Simulation summary

GaN, Ga vacancy adjacent to Ga-site Zn (V_Ga–Zn_Ga), charge -1, spin 3/2, about C1 symmetry, nucleus: Ga with 4 N at 1.90 to 1.96 Å, 1.9 Å from the atom with the most spin | DFT-HSE06 | ⁶⁹Ga quadrupolar coupling constant C_Q: -11.3 MHz | asymmetry parameter η: 0.81 | Voronoi atomic spin population ρ: -0.002 electrons | atomic s spin population ρ_s (PAW sphere): -0.006 electrons | spin-up minus spin-down p occupation in the atom's PAW sphere: -0.010 electrons | d-projected spin magnetization within the atom's PAW sphere: 0.011 electrons